DFT results

harmonic transition-state theory on RPBE//rev-vdW-DF2 run on the reaction TaF5* → TaF4* + F* on Al-terminated Al3Ta(110) finished: log10(k1/s⁻¹), forward step, T = 200 °C = 12.2, log10(k1/s⁻¹), forward step, T = 300 °C = 12.3, log10(k1/s⁻¹), forward step, T = 400 °C = 12.4, log10 of the reverse rate constant in s⁻¹ at 300 °C, per site at unit coverages = 9.1, base-10 logarithm of the reactive sticking coefficient at 300 °C = 0.0
harmonic transition-state theory on r²SCAN+rVV10//rev-vdW-DF2 run on the reaction cyclo[CH(O)CH2CHCHCHCH]* + O* → cyclo[CH(O)CHCHCHCHCH]* + OH* on Rh(111) (remark: the same calculation in rev-vdW-DF2 missed its lab check on barriers; a lower path, on which other bonds change too, may exist; the slab's lower magnetic state isn't used) finished: log10 of the forward reaction rate per site in s⁻¹ at unit coverages and 200 °C = 0.2, log10 of the forward reaction rate per site in s⁻¹ at unit coverages and 300 °C = 2.5, log10 of the forward reaction rate per site in s⁻¹ at unit coverages and 400 °C = 4.1, log10 of the reverse rate constant in s⁻¹ at 300 °C, per site at unit coverages = -1.1
harmonic transition-state theory on r²SCAN+rVV10//rev-vdW-DF2 run on the reaction Ru(tmm)(CO)3* → Ru(CH2C(CH)CH2)(CO)3* + H* on Ru(0001) precovered with 5.0 O per nm², 1.59 nm² cell, tmm: trimethylenemethane (remark: the same calculation in rev-vdW-DF2 missed its lab check on clean surfaces' barriers; may be too fast, as any rise to the separated fragments isn't counted) finished: log10(k1/s⁻¹), forward step, T = 200 °C = 9.9, log10(k1/s⁻¹), forward step, T = 300 °C = 10.5, log10(k1/s⁻¹), forward step, T = 400 °C = 10.9, decadic logarithm of the reactive sticking coefficient at 300 °C in the absence of blocking by the layer = 0.0
harmonic transition-state theory on r²SCAN+rVV10//rev-vdW-DF2 run on C2 dissociation (C2* → 2 C*) over Mo(110) (remark: the same calculation in rev-vdW-DF2 missed its lab check on barriers) finished: log10(k1/s⁻¹), forward step, T = 200 °C = -5.6, log10(k1/s⁻¹), forward step, T = 300 °C = -2.3, log10(k1/s⁻¹), forward step, T = 400 °C = 0.1, log10 of the reverse rate constant in s⁻¹ at 300 °C, per site at unit coverages = -1.9